When Mg and Ge co-doped wurtzite AlN (12.5% and 12.5% of cation sites, respectively) (zero pressure, single Al₃₆Mg₆Ge₆N₄₈ SQS realization, lowest switching path found with all atoms free to move independently, 48 f.u.) is calculated with HSE06 on r2SCAN+rVV10 geometries (remark: not checked against measurements), the energy barrier for polarization reversal is 77.5 meV per formula unit.
We ran DFT-LDA on polar orthorhombic (Pca21) ZrO₂ with Mg on 3.12% of the cation sites and Nb on 6.25% of the cation sites (σ = 0, Zr₂₉Nb₂MgO₆₄ SQS (one configuration), homogeneous P reversal through P4_2/nmc) (remark: not checked against measurements) and found that its energy barrier for polarization reversal is 35.3 meV per formula unit, its energy of the switched state relative to the initial state, with the dopant sites unchanged is -0.3 meV per formula unit and its switched charge density along c divided by two (Ps) is 56.6 μC/cm2.
We ran r2SCAN meta-GGA on arsenic-substituted AlN in the wurtzite structure at an anion-site concentration of 8.33% (Al₄₈N₄₄As₄ cell at zero stress, most favorable ferroelectric switching path found without constraints in 48 formula units) (remark: not checked against measurements) and found that its energy barrier for polarization reversal is 80.8 meV per formula unit.
When Ca and Zr co-doped wurtzite AlN (16.7% and 16.7% of cation sites, respectively) ((0001) film biaxially strained by +3%, one Al₃₂Ca₈Zr₈N₄₈ SQS, P reversal in 48 f.u., lowest path found, path unconstrained) is calculated with DFT-LDA (remark: not checked against measurements), the energy barrier for polarization reversal is 29.5 meV per formula unit.
When polar orthorhombic (Pca21) HfO2 with Ce on 12.5% of the cation sites ((111) film at 0% biaxial strain, one quasi-random Hf28Ce4O64 cell, uniform polarization reversal with the polar and spacer layers swapping roles) is calculated with HSE06 on r2SCAN+rVV10 geometries (remark: not checked against measurements; may be too low, as this method's own top may lie elsewhere; another path to the same state is lower), the energy barrier for polarization reversal is 48.7 meV per formula unit.
We ran r2SCAN+rVV10 on polar orthorhombic (Pca21) Hf0.25Zr0.75O2 with Y on 12.5% of the cation sites and compensating vacancies on 3.12% of the O sites (stress-free, one quasi-random Zr21Hf7Y4O62 cell, uniform polarization reversal through the tetragonal structure) (remark: not checked against measurements; a more distorted form of the stress-free polar phase is lower) and found that its energy barrier for polarization reversal is 19.9 meV per formula unit, its energy of the switched state relative to the initial state, with the dopant sites unchanged is -8.2 meV per formula unit and its switched charge density along c divided by two (Ps) is 38.8 μC/cm2.
When polar orthorhombic (Pca21) ZrO₂ with Sc on 9.38% of the cation sites and V on 9.38% of the cation sites (fully relaxed, one Zr₂₆Sc₃V₃O₆₄ SQS, uniform shift-across (SA) switching path through Pbcm, O passing through the cation planes) is calculated with DFT (PBEsol) (remark: not checked against measurements), the energy barrier for polarization reversal is 104.7 meV per formula unit, the energy of the switched state relative to the initial state, with the dopant sites unchanged is 2.0 meV per formula unit and the switched charge density along c divided by two (Ps) is 77.2 μC/cm2.
We ran HSE06 on r2SCAN+rVV10 geometries on O-substituted wurtzite Al₀.₇₅Sc₀.₂₅N (anion-site fraction 6.25%) with compensating cation vacancies (cation-site fraction 2.08%) ((0001) film biaxially strained by +3%, one Al₃₅Sc₁₂N₄₅O₃ SQS, P reversal in 48 f.u., lowest path found, path unconstrained) (remark: not checked against measurements) and found that its energy barrier for polarization reversal is 51.4 meV per formula unit.
We ran r2SCAN meta-GGA on wurtzite Al0.75Sc0.25N with Si on 6.25% of the cation sites and compensating vacancies on 2.08% of the cation sites ((0001) film at -1% biaxial strain, one quasi-random Al32Sc12Si3N48 cell, uniform polarization reversal through the layered hexagonal structure) (remark: not checked against measurements) and found that its energy barrier for polarization reversal is 357.2 meV per formula unit, its energy of the switched state relative to the initial state, with the dopant sites unchanged is -1.1 meV per formula unit and its switched charge density along c divided by two (Ps) is 122.2 μC/cm2.
We ran DFT-LDA on polar o-ZrO₂ co-doped with cation-site La (6.25%) and anion-site Cl (3.12%) (fully relaxed, one Zr₃₀La₂O₆₂Cl₂ SQS, uniform shift-across (SA) switching path through Pbcm, O passing through the cation planes) (remark: not checked against measurements) and found that its energy barrier for polarization reversal is 107.3 meV per formula unit, its energy of the switched state relative to the initial state, with the dopant sites unchanged is 24.6 meV per formula unit and its switched charge density along c divided by two (Ps) is 61.4 μC/cm2.
We ran HSE06 on r2SCAN+rVV10 geometries on Mg and Mo co-doped wurtzite AlN (37.5% and 12.5% of cation sites, respectively) (fully relaxed, one Al₂₄Mg₁₈Mo₆N₄₈ SQS, uniform switching through the layered hexagonal (P6_3/mmc) structure) (remark: not checked against measurements; an electronic state is unsure; a structure has almost no gap, so the k-mesh may be too coarse; a structure wasn't relaxed in its final electronic state; sensitive to the k-mesh or electronic state) and found that its energy barrier for polarization reversal is 45.3 meV per formula unit.
We ran r2SCAN+rVV10 on Mg and W co-doped wurtzite GaN (12.5% and 4.17% of cation sites, respectively) (fully relaxed, one Ga₄₀Mg₆W₂N₄₈ SQS, uniform switching through the layered hexagonal (P6_3/mmc) structure) (remark: not checked against measurements) and found that its energy barrier for polarization reversal is 333.6 meV per formula unit, its energy of the switched state relative to the initial state, with the dopant sites unchanged is 5.6 meV per formula unit and its switched charge density along c divided by two (Ps) is 129.7 μC/cm2.
We ran r2SCAN+rVV10 on wurtzite Zn₀.₆₇Mg₀.₃₃O doped with Si (4.17% of cation sites), charge-compensated by cation vacancies (4.17% of cation sites) (fully relaxed, one Zn₂₈Mg₁₆Si₂O₄₈ SQS, uniform switching through the layered hexagonal (P6_3/mmc) structure) (remark: not checked against measurements) and found that its energy barrier for polarization reversal is 37.1 meV per formula unit, its energy of the switched state relative to the initial state, with the dopant sites unchanged is -4.0 meV per formula unit and its switched charge density along c divided by two (Ps) is 80.3 μC/cm2.
We ran HSE06 on r2SCAN+rVV10 geometries on the polar Pca2₁ phase of HfO₂ with 6.25 cat.% Sn (film orientation (111), biaxial strain 0%, one Hf₃₀Sn₂O₆₄ SQS, switching path: uniform, via Pbcm, oxygen through the cation planes) (remark: not checked against measurements) and found that its energy barrier for polarization reversal is 197.6 meV per formula unit.
When polar o-Hf₀.₅Zr₀.₅O₂ with 6.25% of the cations replaced by Ba and 3.12% of the O sites left vacant as compensation (film orientation (111), biaxial strain +2%, one Hf₁₅Zr₁₅Ba₂O₆₂ SQS, switching path: uniform, via Pbcm, oxygen through the cation planes) is calculated with HSE06 on r2SCAN+rVV10 geometries (remark: not checked against measurements; the polar phase is strongly distorted), the energy barrier for polarization reversal is 158.6 meV per formula unit.
When Ca and Si co-doped wurtzite AlN (16.7% and 16.7% of cation sites, respectively) ((0001) film with εxx = εyy = +3% in the film plane, one Al₃₂Ca₈Si₈N₄₈ SQS supercell, all dipoles reversed together via the layered hexagonal structure) is calculated with r2SCAN+rVV10 (remark: not checked against measurements), the energy barrier for polarization reversal is 312.3 meV per formula unit, the energy of the switched state relative to the initial state, with the dopant sites unchanged is -4.9 meV per formula unit and the switched charge density along c divided by two (Ps) is 114.6 μC/cm2.
When Li and Ta co-doped wurtzite GaN (4.17% and 4.17% of cation sites, respectively) (fully relaxed, one Ga₄₄Li₂Ta₂N₄₈ SQS, uniform switching through the layered hexagonal (P6_3/mmc) structure) is calculated with DFT-LDA (remark: not checked against measurements), the energy barrier for polarization reversal is 377.8 meV per formula unit, the energy of the switched state relative to the initial state, with the dopant sites unchanged is 2.7 meV per formula unit and the switched charge density along c divided by two (Ps) is 134.5 μC/cm2.
We ran r2SCAN meta-GGA on the polar Pca2₁ phase of Hf₀.₇₅Zr₀.₂₅O₂ with 6.25 cat.% Ge (zero pressure, single Hf₂₃Zr₇Ge₂O₆₄ SQS realization, lowest switching path found with all atoms free to move independently, 32 f.u.) (remark: not checked against measurements) and found that its energy barrier for polarization reversal is 27.8 meV per formula unit.
We ran r2SCAN+rVV10 on polar o-Hf₀.₅Zr₀.₅O₂ co-doped with cation-site La (6.25%) and anion-site H (3.12%) (fully relaxed, one Hf₁₅Zr₁₅La₂O₆₂H₂ SQS, uniform shift-across (SA) switching path through Pbcm, O passing through the cation planes) (remark: not checked against measurements) and found that its energy barrier for polarization reversal is 140.0 meV per formula unit, its energy of the switched state relative to the initial state, with the dopant sites unchanged is 1.3 meV per formula unit and its switched charge density along c divided by two (Ps) is 65.4 μC/cm2.
When wurtzite-structure ZnO with 25% of its cation sites occupied by Be ((0001) film biaxially strained by +1%, one Zn₃₆Be₁₂O₄₈ SQS, P reversal in 48 f.u., lowest path found, path unconstrained) is calculated with HSE06 on r2SCAN+rVV10 geometries (remark: not checked against measurements), the energy barrier for polarization reversal is 44.2 meV per formula unit.
We ran HSE06 on r2SCAN+rVV10 geometries on polar orthorhombic (Pca21) ZrO2 with Ca on 6.25% of the cation sites and W on 6.25% of the cation sites (stress-free, one quasi-random Zr28Ca2W2O64 cell, lowest unconstrained path found for polarization reversal in 32 formula units) (remark: not checked against measurements) and found that its energy barrier for polarization reversal is 5.7 meV per formula unit.
When hexagonal wurtzite AlN with a cation-site Si fraction of 2.08% and an anion-site C fraction of 2.08% (fully relaxed, one Al₄₇SiCN₄₇ SQS, uniform switching through the layered hexagonal (P6_3/mmc) structure) is calculated with r2SCAN+rVV10 (remark: not checked against measurements), the energy barrier for polarization reversal is 235.9 meV per formula unit, the energy of the switched state relative to the initial state, with the dopant sites unchanged is 0.0 meV per formula unit and the switched charge density along c divided by two (Ps) is 135.8 μC/cm2.
When wurtzite GaN with Ca on 8.33% of the cation sites and Nb on 4.17% of the cation sites (stress-free, one quasi-random Ga42Ca4Nb2N48 cell, lowest unconstrained path found for polarization reversal in 48 formula units) is calculated with HSE06 on r2SCAN+rVV10 geometries (remark: not checked against measurements), the energy barrier for polarization reversal is 89.7 meV per formula unit.
When polar orthorhombic (Pca21) ZrO2 with Ba on 6.25% of the cation sites and W on 6.25% of the cation sites (stress-free, one quasi-random Zr28Ba2W2O64 cell, uniform polarization reversal with the polar and spacer layers swapping roles) is calculated with DFT-LDA (remark: not checked against measurements), the energy barrier for polarization reversal is 17.6 meV per formula unit, the energy of the switched state relative to the initial state, with the dopant sites unchanged is -8.0 meV per formula unit and the switched charge density along c divided by two (Ps) is 54.2 μC/cm2.
We ran r2SCAN meta-GGA on Ca and Sn co-doped wurtzite GaN (12.5% and 12.5% of cation sites, respectively) (fully relaxed, one Ga₃₆Ca₆Sn₆N₄₈ SQS, uniform switching through the layered hexagonal (P6_3/mmc) structure) (remark: not checked against measurements) and found that its energy barrier for polarization reversal is 354.7 meV per formula unit, its energy of the switched state relative to the initial state, with the dopant sites unchanged is -2.6 meV per formula unit and its switched charge density along c divided by two (Ps) is 121.8 μC/cm2.
When Be and Si co-doped wurtzite AlN (8.33% and 8.33% of cation sites, respectively) (zero pressure, single Al₄₀Be₄Si₄N₄₈ SQS realization, lowest switching path found with all atoms free to move independently, 48 f.u.) is calculated with r2SCAN+rVV10 (remark: not checked against measurements), the energy barrier for polarization reversal is 77.8 meV per formula unit.
When Ga and Y co-doped wurtzite AlN (12.5% and 12.5% of cation sites, respectively) (fully relaxed, one Al₃₆Ga₆Y₆N₄₈ SQS, uniform switching through the layered hexagonal (P6_3/mmc) structure) is calculated with r2SCAN+rVV10 (remark: not checked against measurements), the energy barrier for polarization reversal is 243.8 meV per formula unit and the energy of the switched state relative to the initial state, with the dopant sites unchanged is -1.8 meV per formula unit.
When polar orthorhombic (Pca21) HfO2 with N on 3.12% of the anion sites and compensating vacancies on 1.56% of the O sites ((111) film at 0% biaxial strain, Hf32O61N2 cell, lowest unconstrained path found for polarization reversal in 32 formula units) is calculated with DFT-LDA (remark: not checked against measurements), the energy barrier for polarization reversal is 53.3 meV per formula unit.
When polar orthorhombic (Pca21) Hf0.5Zr0.5O2 with Sr on 3.12% of the cation sites and compensating vacancies on 1.56% of the O sites ((001) film at 0% biaxial strain, one quasi-random Zr16Hf15SrO63 cell, uniform polarization reversal with the polar and spacer layers swapping roles) is calculated with HSE06 on r2SCAN+rVV10 geometries (remark: not checked against measurements), the energy barrier for polarization reversal is 54.5 meV per formula unit.
When polar orthorhombic (Pca21) ZrO2 with Lu on 6.25% of the cation sites and compensating vacancies on 1.56% of the O sites ((001) film at -2% biaxial strain, one quasi-random Zr30Lu2O63 cell, uniform polarization reversal with oxygen crossing the cation planes, through Pbcm) is calculated with r2SCAN meta-GGA (remark: not checked against measurements), the energy barrier for polarization reversal is 132.4 meV per formula unit, the energy of the switched state relative to the initial state, with the dopant sites unchanged is 1.6 meV per formula unit and the switched charge density along c divided by two (Ps) is 66.0 μC/cm2.
We ran DFT-LDA on polar orthorhombic (Pca21) ZrO2 with Ga on 6.25% of the cation sites and compensating vacancies on 1.56% of the O sites ((001) film at -3% biaxial strain, one quasi-random Zr30Ga2O63 cell, uniform polarization reversal with oxygen crossing the cation planes, through Pbcm) (remark: not checked against measurements) and found that its energy barrier for polarization reversal is 90.7 meV per formula unit, its energy of the switched state relative to the initial state, with the dopant sites unchanged is 13.8 meV per formula unit and its switched charge density along c divided by two (Ps) is 72.4 μC/cm2.
We ran r2SCAN meta-GGA on polar o-ZrO₂ with 6.25% of the cations replaced by Nd and 1.56% of the O sites left vacant as compensation ((111) film biaxially strained by 0%, one Zr₃₀Nd₂O₆₃ SQS, P reversal in 32 f.u., lowest path found, path unconstrained) (remark: not checked against measurements) and found that its energy barrier for polarization reversal is 26.4 meV per formula unit.